Calculated properties

| Crystal | Case | Method | Remark | Change in mean BE(O 1s) − mean BE(In 3d) vs. crystalline In2O3 [eV] | Shift of the average ΔBE (O 1s − Ga 2p) from its value in crystalline β-Ga2O3 [eV] | Change in mean BE(O 1s) − mean BE(Zn 2p) vs. crystalline ZnO [eV] |
|---|---|---|---|---|---|---|
| amorphous In-Ga-Zn oxide (In:Ga:Zn = 1:3:6) | defect-free, quenched sample 5 | r2SCAN ΔSCF | such values missed their lab check; a learned potential made the glass | 0.25 | -0.28 | -0.30 |
| amorphous In-Ga-Zn oxide (In:Ga:Zn = 4:1:1) | defect-free, quenched sample 6 | LAK ΔSCF on r2SCAN geometries | such values missed their lab check; a learned potential made the glass | 0.02 | -0.44 | -0.51 |